{"formula": "Fr2Cu2Cl5", "sg": "Imma", "xc": "r²SCAN+rVV10", "ħω_p [eV]": 1.38, "r.m.s. Fermi speed [×10⁵ m/s]": 2.89, "resistivity–mean free path product (ρλ) [×10⁻¹⁶ Ω m²]": 95.4, "lowest free-carrier plasma energy [eV]": 0.10, "largest principal plasma frequency [eV]": 1.70, "ρλ product along the best axis [×10⁻¹⁶ Ω m²]": 51.8}
{"formula": "Mg₈Pd₂Bi", "sg": "C2/m, #12", "xc": "r²SCAN", "ħω_p [eV]": 4.70, "r.m.s. Fermi speed [×10⁵ m/s]": 6.88, "resistivity–mean free path product (ρλ) [×10⁻¹⁶ Ω m²]": 16.3, "lowest free-carrier plasma energy [eV]": 4.23, "largest principal plasma frequency [eV]": 5.17, "ρλ product along the best axis [×10⁻¹⁶ Ω m²]": 14.0}
{"formula": "R-phase TiNi", "sg": "P3̄, #147", "xc": "r²SCAN", "ħω_p [eV]": 2.08, "r.m.s. Fermi speed [×10⁵ m/s]": 1.82, "resistivity–mean free path product (ρλ) [×10⁻¹⁶ Ω m²]": 23.8, "lowest free-carrier plasma energy [eV]": 2.04, "largest principal plasma frequency [eV]": 2.17, "ρλ product along the best axis [×10⁻¹⁶ Ω m²]": 22.2}
{"formula": "Ti₈Sb", "sg": "I4/mmm, #139", "xc": "r²SCAN", "ħω_p [eV]": 2.52, "r.m.s. Fermi speed [×10⁵ m/s]": 1.98, "resistivity–mean free path product (ρλ) [×10⁻¹⁶ Ω m²]": 16.5, "lowest free-carrier plasma energy [eV]": 2.47, "largest principal plasma frequency [eV]": 2.55, "ρλ product along the best axis [×10⁻¹⁶ Ω m²]": 16.5}
{"formula": "CaIr₄B₄", "sg": "P4₂/n, #86", "xc": "r²SCAN", "ħω_p [eV]": 3.06, "r.m.s. Fermi speed [×10⁵ m/s]": 2.88, "resistivity–mean free path product (ρλ) [×10⁻¹⁶ Ω m²]": 17.9, "lowest free-carrier plasma energy [eV]": 1.74, "largest principal plasma frequency [eV]": 4.70, "ρλ product along the best axis [×10⁻¹⁶ Ω m²]": 8.45}
{"formula": "Ni₅Al", "sg": "P6̄2m, #189", "xc": "r²SCAN", "ħω_p [eV]": 5.03, "r.m.s. Fermi speed [×10⁵ m/s]": 3.29, "resistivity–mean free path product (ρλ) [×10⁻¹⁶ Ω m²]": 7.99, "lowest free-carrier plasma energy [eV]": 4.96, "largest principal plasma frequency [eV]": 5.06, "ρλ product along the best axis [×10⁻¹⁶ Ω m²]": 6.73}
{"formula": "Mg₄Pd₂Zn", "sg": "P4/mmm, #123", "xc": "r²SCAN", "ħω_p [eV]": 6.80, "r.m.s. Fermi speed [×10⁵ m/s]": 10.2, "resistivity–mean free path product (ρλ) [×10⁻¹⁶ Ω m²]": 11.3, "lowest free-carrier plasma energy [eV]": 6.38, "largest principal plasma frequency [eV]": 7.01, "ρλ product along the best axis [×10⁻¹⁶ Ω m²]": 10.5}
{"formula": "Y₆Cu₂Zn", "sg": "Immm, #71", "xc": "r²SCAN", "ħω_p [eV]": 1.76, "r.m.s. Fermi speed [×10⁵ m/s]": 1.94, "resistivity–mean free path product (ρλ) [×10⁻¹⁶ Ω m²]": 33.1, "lowest free-carrier plasma energy [eV]": 1.56, "largest principal plasma frequency [eV]": 2.04, "ρλ product along the best axis [×10⁻¹⁶ Ω m²]": 24.8}
{"formula": "MoPt₂Au", "sg": "P4/mmm, #123", "xc": "r²SCAN", "ħω_p [eV]": 6.12, "r.m.s. Fermi speed [×10⁵ m/s]": 5.81, "resistivity–mean free path product (ρλ) [×10⁻¹⁶ Ω m²]": 8.69, "lowest free-carrier plasma energy [eV]": 5.25, "largest principal plasma frequency [eV]": 6.51, "ρλ product along the best axis [×10⁻¹⁶ Ω m²]": 7.75}
{"formula": "Sc3Pd2Pt", "sg": "P-3m1", "xc": "r²SCAN", "ħω_p [eV]": 5.37, "r.m.s. Fermi speed [×10⁵ m/s]": 5.76, "resistivity–mean free path product (ρλ) [×10⁻¹⁶ Ω m²]": 10.2, "lowest free-carrier plasma energy [eV]": 5.27, "largest principal plasma frequency [eV]": 5.42, "ρλ product along the best axis [×10⁻¹⁶ Ω m²]": 10.0}
{"formula": "FeRuPtAl", "sg": "F4̄3m, #216", "xc": "r²SCAN", "ħω_p [eV]": 4.38, "r.m.s. Fermi speed [×10⁵ m/s]": 5.44, "resistivity–mean free path product (ρλ) [×10⁻¹⁶ Ω m²]": 18.6, "spin polarisation of the current [%]": 75}
{"formula": "CoNi₃Ge₄", "sg": "Pm, #6", "xc": "r²SCAN", "ħω_p [eV]": 3.88, "r.m.s. Fermi speed [×10⁵ m/s]": 5.02, "resistivity–mean free path product (ρλ) [×10⁻¹⁶ Ω m²]": 17.5, "lowest free-carrier plasma energy [eV]": 2.71, "largest principal plasma frequency [eV]": 4.58, "ρλ product along the best axis [×10⁻¹⁶ Ω m²]": 14.0}
{"formula": "CoNi₄Ir₂", "sg": "C2/m, #12", "xc": "r²SCAN", "ħω_p [eV]": 4.16, "r.m.s. Fermi speed [×10⁵ m/s]": 3.01, "resistivity–mean free path product (ρλ) [×10⁻¹⁶ Ω m²]": 9.95, "lowest free-carrier plasma energy [eV]": 3.64, "largest principal plasma frequency [eV]": 4.60, "ρλ product along the best axis [×10⁻¹⁶ Ω m²]": 8.48}
{"formula": "Ca₃PdAg₂", "sg": "P4/mmm, #123", "xc": "r²SCAN", "ħω_p [eV]": 5.55, "r.m.s. Fermi speed [×10⁵ m/s]": 7.10, "resistivity–mean free path product (ρλ) [×10⁻¹⁶ Ω m²]": 12.9, "lowest free-carrier plasma energy [eV]": 5.40, "largest principal plasma frequency [eV]": 5.62, "ρλ product along the best axis [×10⁻¹⁶ Ω m²]": 12.3}
{"formula": "VSb", "sg": "Pmma, #51", "xc": "r²SCAN+rVV10", "ħω_p [eV]": 3.08, "r.m.s. Fermi speed [×10⁵ m/s]": 3.35, "resistivity–mean free path product (ρλ) [×10⁻¹⁶ Ω m²]": 19.0, "lowest free-carrier plasma energy [eV]": 2.33, "largest principal plasma frequency [eV]": 3.59, "ρλ product along the best axis [×10⁻¹⁶ Ω m²]": 15.6}
{"formula": "ordered Mg₀.₄Zn₀.₆", "sg": "Fdd2, #43", "xc": "r²SCAN", "ħω_p [eV]": 6.14, "r.m.s. Fermi speed [×10⁵ m/s]": 8.88, "resistivity–mean free path product (ρλ) [×10⁻¹⁶ Ω m²]": 12.5, "lowest free-carrier plasma energy [eV]": 5.59, "largest principal plasma frequency [eV]": 6.71, "ρλ product along the best axis [×10⁻¹⁶ Ω m²]": 10.7}
{"formula": "Sr₄CaNb₃O₁₂", "sg": "Im3̄m, #229", "xc": "r²SCAN", "ħω_p [eV]": 2.12, "r.m.s. Fermi speed [×10⁵ m/s]": 2.88, "resistivity–mean free path product (ρλ) [×10⁻¹⁶ Ω m²]": 32.7}
{"formula": "La₂CuGe₃", "sg": "Fmmm, #69", "xc": "r²SCAN", "ħω_p [eV]": 2.56, "r.m.s. Fermi speed [×10⁵ m/s]": 4.24, "resistivity–mean free path product (ρλ) [×10⁻¹⁶ Ω m²]": 34.2, "lowest free-carrier plasma energy [eV]": 2.36, "largest principal plasma frequency [eV]": 2.77, "ρλ product along the best axis [×10⁻¹⁶ Ω m²]": 30.7}
{"formula": "CaAu₁₀In", "sg": "Pmmm, #47", "xc": "r²SCAN", "ħω_p [eV]": 4.72, "r.m.s. Fermi speed [×10⁵ m/s]": 7.30, "resistivity–mean free path product (ρλ) [×10⁻¹⁶ Ω m²]": 17.8, "lowest free-carrier plasma energy [eV]": 3.86, "largest principal plasma frequency [eV]": 5.82, "ρλ product along the best axis [×10⁻¹⁶ Ω m²]": 13.6}
{"formula": "Mn₆FeCo₅", "sg": "Immm, #71", "xc": "r²SCAN", "ħω_p [eV]": 2.75, "r.m.s. Fermi speed [×10⁵ m/s]": 2.51, "resistivity–mean free path product (ρλ) [×10⁻¹⁶ Ω m²]": 18.3, "lowest free-carrier plasma energy [eV]": 2.66, "largest principal plasma frequency [eV]": 2.91, "ρλ product along the best axis [×10⁻¹⁶ Ω m²]": 16.2}
{"formula": "Y₁₂Co₅Te", "sg": "Immm, #71", "xc": "r²SCAN", "ħω_p [eV]": 1.41, "r.m.s. Fermi speed [×10⁵ m/s]": 1.98, "resistivity–mean free path product (ρλ) [×10⁻¹⁶ Ω m²]": 55.7, "lowest free-carrier plasma energy [eV]": 0.98, "largest principal plasma frequency [eV]": 1.78, "ρλ product along the best axis [×10⁻¹⁶ Ω m²]": 39.1}
{"formula": "Y₂TiIr₃Si₄", "sg": "P4̄m2, #115", "xc": "r²SCAN", "ħω_p [eV]": 3.95, "r.m.s. Fermi speed [×10⁵ m/s]": 3.98, "resistivity–mean free path product (ρλ) [×10⁻¹⁶ Ω m²]": 13.7, "lowest free-carrier plasma energy [eV]": 2.49, "largest principal plasma frequency [eV]": 4.50, "ρλ product along the best axis [×10⁻¹⁶ Ω m²]": 11.2}
{"formula": "ScMgZnAl", "sg": "F4̄3m, #216", "xc": "r²SCAN", "ħω_p [eV]": 4.10, "r.m.s. Fermi speed [×10⁵ m/s]": 6.98, "resistivity–mean free path product (ρλ) [×10⁻¹⁶ Ω m²]": 21.4}
{"formula": "Mg₅PdAu₄", "sg": "P4/mmm, #123", "xc": "r²SCAN", "ħω_p [eV]": 7.83, "r.m.s. Fermi speed [×10⁵ m/s]": 12.1, "resistivity–mean free path product (ρλ) [×10⁻¹⁶ Ω m²]": 10.1, "lowest free-carrier plasma energy [eV]": 7.39, "largest principal plasma frequency [eV]": 8.04, "ρλ product along the best axis [×10⁻¹⁶ Ω m²]": 9.41}